Calculated properties

O at the asymmetric 104° grain boundary (2 -3 5)/(-1 0 -1) in MnP-type NiSi, lowest arrangement found, 3.16 solute atoms per nm² | RPBE (remark: not checked against measurements; the solute changed the boundary's structure; may depend on the cell's size) | mean segregation energy E_seg per solute atom referenced to the lowest-energy site in bulk NiSi (negative = favorable): -2.64 eV